HISS run on monoclinic HfO2, Si at the Hf position, M_tot = 0 μ_B at q = 0, M_tot = 1 μ_B at q = -1, metastable state at q = 0 finished: mass-weighted displacement ΔQ between the charge states (0/-1) = 6.58 amu^½ Å, largest displacement of an atom between the charge states (0/-1) = 0.74 Å